First-principles data

Crystal & System & Method & Remark & Result \\
\hline
surface step SiH₂Cl₂(ads) → SiHCl₂(ads) + H(ads) on CsCl-structured RuSi(110) with mixed Ru/Si termination & - & rev-vdW-DF2 & this method missed its lab check; it probably has a faster way to split & barrier height from the adsorbed reactant to the transition state 0.29 eV; saddle-point energy with respect to the gaseous reactant -1.40 eV \\
dissociation of adsorbed CHCHCHCH into adsorbed CHCHCHC and H on Mo(110) & - & r2SCAN+rVV10//rev-vdW-DF2 & the same calculation in rev-vdW-DF2 missed its lab check & barrier height from the adsorbed reactant to the transition state 0.55 eV \\
elementary step *CH₃N → *CH₂N + *H on the Si/Ti-terminated (131) facet of TiSi₂ (C54 structure, a < b < c) & - & optB88-vdW//rev-vdW-DF2 & the same calculation in rev-vdW-DF2 missed its lab check & barrier height from the adsorbed reactant to the transition state 0.81 eV \\
dissociation of adsorbed CF₂O into adsorbed CF₂ and O on Rh(111) & - & RPBE//rev-vdW-DF2 & the reactant is unbound in this method, so this means little & barrier height from the adsorbed reactant to the transition state 0.96 eV \\
surface reaction RuCl(ads) → Ru(ads) + Cl(ads) on Ru(0001) & - & RPBE//rev-vdW-DF2 & - & barrier height from the adsorbed reactant to the transition state 0.77 eV \\
SiF₄* → SiF₃* + F* on the Si-terminated tetragonal MoSi₂(112) surface & - & r2SCAN+rVV10//rev-vdW-DF2 & the same calculation in rev-vdW-DF2 missed its lab check; DFT didn't follow the whole path & barrier height from the adsorbed reactant to the transition state 0.91 eV; saddle-point energy with respect to the gaseous reactant 0.65 eV \\
decomposition C₂H₄* → CH₂CH* + H* over Si-terminated PtSi(011), indexed with b < a < c & - & RPBE//rev-vdW-DF2 & - & barrier height from the adsorbed reactant to the transition state 1.81 eV; saddle-point energy with respect to the gaseous reactant 0.49 eV \\
surface reaction IrF₆_ads → IrF₅_ads + F_ads on Ir(111) with 5.8 × 10¹⁴ cm⁻² of preadsorbed CH₃ & 1.03 nm² cell & rev-vdW-DF2 & this method missed its lab check on clean surfaces' barriers; the saddle has no imaginary mode on a rigid slab & barrier height from the adsorbed reactant to the transition state 0.32 eV; saddle-point energy with respect to the gaseous reactant -2.30 eV; coverage-induced shift of the transition-state energy from its clean-surface value, both relative to the gas phase -0.13 eV \\
the reaction SiCl2F* → SiClF* + Cl* on Ni/Si-terminated NiSi(010) (axes b < a < c) & - & rev-vdW-DF2 & this method missed its lab check & barrier height from the adsorbed reactant to the transition state 0.06 eV \\
dissociation of adsorbed CH₃C(CH₃)N into adsorbed CH₃C(CH₂)N and H on W(110) & - & r2SCAN+rVV10//rev-vdW-DF2 & the same calculation in rev-vdW-DF2 missed its lab check & barrier height from the adsorbed reactant to the transition state 0.59 eV \\
splitting of surface-bound MoO(NH₂)Cl₄ into surface-bound MoO(NH₂)Cl₃ and one chlorine adatom on the (001) face of beta-Mo₂N terminated by molybdenum and nitrogen & - & optB88-vdW//rev-vdW-DF2 & the same calculation in rev-vdW-DF2 missed its lab check & barrier height from the adsorbed reactant to the transition state 0.05 eV \\
elementary step SiClI₂* → SiI₂* + Cl* at the Co/Si-terminated (100) surface of CoSi & - & rev-vdW-DF2 & this method missed its lab check & barrier height from the adsorbed reactant to the transition state 0.37 eV \\